{"compound": "VSeCl", "space_group": "C2/m", "method": "r2SCAN+D3(BJ)", "remark": "doubtful: it relaxed to a cell whose proportions differ from the given one's by over 8%", "formation enthalpy [eV/atom]": -1.30}